Calculations on As substituting for Sb (next to 4 Ca and 8 Sb) in CaSb2 in Fddd (1 in 16) with DFT (PBEsol) yield a lattice constant a of 6.236 Å, a b-axis lattice constant of 6.255 Å, a c of 33.03 Å, an average bond length at the dopant site (12 nearest neighbors) of 3.379 Å and a change in cell volume per atom of -1.008 %.
Calculations on a Cd$_{\mathrm{Zn}}$ center in monoclinic BaSr$_2$Zn in C2/m (on 1 of 8 sublattice sites) with r2SCAN meta-GGA yield a lattice constant a of 8.189 Å, a b-axis lattice constant of 8.194 Å, a c of 11.39 Å, an average bond length at the dopant site (8 nearest neighbors) of 3.517 Å and a change in cell volume per atom of 0.769 %.
With HSE03, we obtain for the trigonal InAl$_3$As$_2$Sb$_2$(11-20) surface in P3m1 (4.2 Å thick film) a theoretical band gap E$_g$ of 2.09 eV.
Calculations on a (10-10)-cut slab of Sc$_2$InN (approximately 14 Å thick, indexed in the ordered unit cell, with Ga on the outermost In sites) with r2SCAN meta-GGA yield a density of states within about 0.2 eV of the Fermi energy of 0.629 states/eV per atom.
Calculations on the tetragonal potassium manganese chloride(100) surface in P4/mbm (10.3 Å thick film) with HSE06 hybrid DFT (remark: not the ground state) yield a magnetic moment per atom of 1.00 μB/atom.
With r2SCAN+rVV10, we obtain for Te substituting for Br in WOBr2I2 in C2/m (1 in 10) a density of states within about 0.4 eV of the Fermi energy of 0.302 states/eV per atom.
With r2SCAN meta-GGA, we obtain for a neutral Sn-on-Si antisite (site 3 of 3) in SnSiGe2 in Pmm2 (32-atom cell, from the pure elements) a formation energy E$_f$ of -0.11 eV.
Calculations on monoclinic ordered HfS$_{1.5}$Te$_{0.5}$ in Pm with rev-vdW-DF2 yield a theoretical band gap E$_g$ of 0.00 eV.